compound & case & theory & remark & result \\
\hline
OH adsorbates on η2-CuAl(001) with Al/Cu termination, b < c < a axis convention & 1.23 nm² cell & optB88-vdW//rev-vdW-DF2 & not checked against measurements; the surface itself rearranges & mean reaction energy per adsorbate for forming the adlayer from H$_{2}$O(g) and H$_{2}$(g), at 4.1 nm⁻² -1.67 eV; mean reaction energy per adsorbate for forming the adlayer from H$_{2}$O(g) and H$_{2}$(g), at 6.5 nm⁻² -1.65 eV \\
an adlayer of CuCp on Al/Cu-terminated θ-CuAl2(101) & 1.41 nm² cell & RPBE//rev-vdW-DF2 & not checked against measurements; at best metastable in rev-vdW-DF2; lies above a mixture of thinner and denser layers in rev-vdW-DF2 & integral formation energy per adsorbate at 2.1 nm⁻², Cu(s)/CH$_{4}$(g)/H$_{2}$(g) references 6.59 eV \\
adlayer of NiCp on Al-terminated NiAl(100) & 1.49 nm² cell & RPBE//rev-vdW-DF2 & not checked against measurements & integral formation energy per adsorbate at 0.7 nm⁻², Ni(s)/CH$_{4}$(g)/H$_{2}$(g) references 4.71 eV; integral formation energy per adsorbate at 1.3 nm⁻², Ni(s)/CH$_{4}$(g)/H$_{2}$(g) references 4.80 eV; integral formation energy per adsorbate at 2.0 nm⁻², Ni(s)/CH$_{4}$(g)/H$_{2}$(g) references 4.88 eV; integral formation energy per adsorbate at 2.7 nm⁻², Ni(s)/CH$_{4}$(g)/H$_{2}$(g) references 4.96 eV; integral formation energy per adsorbate at 3.3 nm⁻², Ni(s)/CH$_{4}$(g)/H$_{2}$(g) references 5.41 eV; integral formation energy per adsorbate at 4.0 nm⁻², Ni(s)/CH$_{4}$(g)/H$_{2}$(g) references 5.90 eV \\
CH$_{2}$CHCH$_{2}$/Ni$_{2}$Al$_{3}$(10$\bar{1}$1) adlayer system with Al termination & 1.21 nm² cell & r2SCAN+rVV10//rev-vdW-DF2 & not checked against measurements & mean reaction energy per adsorbate for forming the adlayer from CH$_{4}$(g) and H$_{2}$(g), at 6.6 nm⁻² 3.18 eV; mean reaction energy per adsorbate for forming the adlayer from CH$_{4}$(g) and H$_{2}$(g), at 7.4 nm⁻² 3.38 eV \\